DFT results

r²SCAN gives the (112̄0) facet of LiTiTe₂ (No. 164) (9.7 Å thick film) a mean distance to the nearest neighbour of 2.728 Å, a distance between the film's outermost nuclei of 8.528 Å and a shortest distance between two atoms of 2.623 Å. PBEsol predicts that a (110) film of FePd2Zn (about 8 Å thick, with Ag for the outermost Zn) has a computed band gap of 0.00 eV. HSE06 gives the Se_O defect (site 7 of 9) in δ-SrSiO₃ (1 out of 18) (remark: doubtful: it includes the strain energy of another functional's geometry) a substitution energy of 4.55 eV. r²SCAN predicts that TlNbOF₄ (No. 5) (remark: doubtful) has an electron effective mass of 2.34 m_e. r²SCAN predicts that ScTiRh (P4/nmm) has a lattice constant a of 3.064 Å and a lattice constant c of 11.32 Å. rVV10 predicts that a sheet of MgI₂ (No. 156) (2-layer stack) has an ionization potential of 6.47 eV. HSE06 predicts that AgHg₂AlTe₄ (No. 121) has a formation energy of -0.39 eV/atom. r²SCAN predicts that a (11-20) film of Ba₆Pd₂Zn (thickness: approx. 8 Å, indexing: ordered cell, substitution: La for outermost Ba) has a computed band gap of 0.00 eV. r²SCAN predicts that the In_Sn defect in orthorhombic SrSnO₃ (No. 62) (25% In-doped) has a computed widest gap near the Fermi level of 2.768 eV and a computed gap between filled and empty levels of 0.000 eV. Measurements on SrSnO3 (Pnma) find an optical gap of 3.88 eV (298 K, direct allowed transition, undoped, UV-visible absorption). PBEsol gives a (001) film of HfCoAl₂ (thickness: approx. 13 Å, indexing: ordered cell, substitution: Ga for outermost Al) a density of states within about 0.2 eV of the Fermi level of 0.481 states/eV per atom. PBEsol predicts that the (11-20) surface of BaMgAsH (P3m1) (9.0 Å film) has an electron affinity of 2.67 eV. PBEsol predicts that ordered Ge₀.₃₇₅Si₀.₆₂₅ (No. 121) has a formation energy of 0.01 eV/atom. r²SCAN gives In substituting for Si in Ag4SiO4 (P42/n) (1 in 4) a lattice constant a of 7.598 Å, a lattice constant c of 4.640 Å, a mean distance from the doped site to its 4 nearest neighbours of 2.051 Å and a change in volume per atom of 2.400 %. r²SCAN predicts that the neutral Va_Ga defect (5-fold site) in YCu₂Ga₂ (No. 129) (30 atoms/cell) has a mean outward shift of the defect site's first shell of neighbours of -0.564 Å and a largest shift of a host atom of 1.918 Å. HSE06 gives Al substituting for Mn in β-MnO2 (P42/mnm) (1 in 8) a net spin moment of the cell of 2.001 μB and a largest spin moment on one atom of 2.544 μB. MACE-MPA-0 (machine-learned potential) gives the neutral Va_Si defect (next to 4 Ge) in SnGeSi (No. 119) (30-atom supercell, referenced to the pure elements) a formation energy of 1.30 eV. TM gives the neutral Va_P defect (next to 1 P and 4 Re) in Re₃P₄ (No. 2) (Re-rich environment, 35 atoms per supercell) (remark: doubtful: it includes the strain energy of another functional's geometry) a formation energy of 3.04 eV. r²SCAN gives Ru2PtNiAl4 (P4/mmm) a computed band gap of 0.00 eV. r²SCAN predicts that the neutral Va_Bi defect in AuNiBi₂ (No. 164) (36-atom supercell, referenced to the pure elements) (remark: doubtful) has a formation energy of 1.39 eV. PBEsol gives the neutral Ge_Nb defect in NbRu₃Ge₂ (No. 123) (24 atoms/cell) a density of states within about 0.4 eV of the Fermi level of 0.439 states/eV per atom. r2SCAN+D3(BJ)-ATM gives the (112̄0) facet of YAgAl (No. 187) (9.1 Å thick film) (remark: doubtful: the cells may differ in a second way, such as a distortion that only some of them made, so their differences needn't come from the stated change) a density of states within about 0.2 eV of the Fermi level of 0.786 states/eV per atom. r²SCAN predicts that the (100) facet of VNi₃ (No. 59) (4.0 Å thick film) has a work function of 5.08 eV. HSE06 gives the Ni_Pd defect in Pt₆PdAl (No. 123) (1 out of 4) a density of states within about 0.4 eV of the Fermi level of 0.679 states/eV per atom. r²SCAN predicts that the (110) facet of Ni₃Cu (No. 123) (5.2 Å thick film) has a mean distance to the nearest neighbour of 2.423 Å, a distance between the film's outermost nuclei of 3.520 Å and a shortest distance between two atoms of 2.402 Å.